Simulation summary

Formula & Space group & Method & K0 [GPa] \\
\hline
SrCaO2 & I4_1/amd & rigid-ion Morse (force field) & 93 \\